DFT results

We ran r2SCAN meta-GGA on ScGaO2 (space group P2_1/c) and found that its theoretical density is 4.56 g/cm3, its decomposition energy (negative if stable) is 141 meV/atom, its cohesive energy Ec is 5.85 eV atom⁻¹ and its DOS at EF is 0.07 per eV per atom.
We ran r2SCAN meta-GGA on Ni12AlO26 (space group R-3) and found that its theoretical density is 4.84 g/cm3, its cohesive energy Ec is 4.40 eV atom⁻¹ and its DOS at EF is 0.34 per eV per atom.